DFT results

P31c Ge3N4(10-10) on Pnma BaH2(100) by r²SCAN+rVV10 with HSE06 band edges => Ev(Ge3N4) - Ev(BaH2) -0.155 eV
monoclinic Ca2CdAs2 (calcium cadmium arsenide) (Cm, no. 8) by HSE06 => HSE06 hole complexity factor 0.8, HSE06 hole effective mass along the lightest direction 0.25 m_e, mh* in the heaviest direction (HSE06) 0.72 m_e, minimum same-k energy spacing between the topmost valence band and the next near the valence band maximum in HSE06 0.08 eV, assured hole complexity factor calculated with the HSE06 hybrid functional 0.8, assured hole density-of-states effective mass (HSE06) 0.36 m_e
C2/m As2Te3(001) on P4/nmm TmOI(001) by r²SCAN+rVV10 with HSE06 band edges (remark: 4f levels left out) => Ev(As2Te3) - Ev(TmOI) 1.78 eV, Ec(As2Te3) - Ec(TmOI) -1.57 eV
trigonal Sm2O2S(0001)/zircon-type ZrSiO4(100) junction by r²SCAN+rVV10 => work of separation 1.52 J/m^2, shortest distance across the interface 1.99 Å, interfacial dipole shift -1.19 eV
SiC(110) (F-43m)/monoclinic ZrS3(001) heterojunction, fit 2 by r²SCAN+rVV10 with HSE06 band edges => Ev(SiC) - Ev(ZrS3) 0.219 eV, Ec(SiC) - Ec(ZrS3) 0.476 eV
rhombohedral BaTiO3(11-20) contacted by cubic AuZn(110) by r²SCAN+rVV10 with HSE06 band edges (remark: this method failed a lab check: a barrier's change between two metals on one substrate) => electron Schottky barrier 0.272 eV, hole Schottky barrier 3.39 eV
In2Se3-tet/MoS2 vdW heterojunction by r²SCAN+rVV10 with HSE06 band edges (remark: this method failed a lab check: barrier for holes) => Ev(MoS2) - Ev(In2Se3-tet) -0.741 eV
rhombohedral PdCoO2(01-12)/hexagonal LiO(0001) junction by r²SCAN+rVV10 (remark: this method failed a lab check: work of separation) => work of separation 0.749 J/m^2
hexagonal AlN(11-20)/β-NaN3(01-12) junction by r²SCAN+rVV10 => work of separation 0.793 J/m^2, shortest distance across the interface 2.02 Å, interfacial dipole shift 2.32 eV
P63/mcm Ti5Si3(10-10) on P4/mmm TiAlN2(001) [rock salt (100)] by r²SCAN+rVV10 => work of separation 3.57 J/m^2, shortest distance across the interface 2.17 Å, work function difference (Ti5Si3 minus TiAlN2) 2.00 eV
phosphorene/MoSi2N4 vdW heterojunction by r²SCAN+rVV10 with HSE06 band edges => Ec(phosphorene) - Ec(MoSi2N4) -0.232 eV
rhombohedral Y2C(0001)/β-PbF2(111) junction by r²SCAN+rVV10 => shortest distance across the interface 2.21 Å, interfacial dipole shift 0.605 eV
tetragonal YSi2(001)/hexagonal ZnS(10-10) [4H polytype] junction by r²SCAN+rVV10 (remark: this method failed a lab check: work of separation) => work of separation 0.744 J/m^2
fcc Pt(111)/C40 NbGe2(0001) junction by r²SCAN+rVV10 => work of separation 4.57 J/m^2, shortest distance across the interface 2.43 Å, work function difference (Pt minus NbGe2) 1.45 eV
Cmcm Gd3NbO7(100) on Fm-3m ZrO2(110) by r²SCAN+rVV10 => work of separation 2.02 J/m^2, shortest distance across the interface 2.04 Å, interfacial dipole shift -1.17 eV
tetragonal BaZrN2(001)/hexagonal YCuO2(11-20) heterojunction by r²SCAN+rVV10 with HSE06 band edges => Ev(BaZrN2) - Ev(YCuO2) 0.990 eV, Ec(BaZrN2) - Ec(YCuO2) -0.955 eV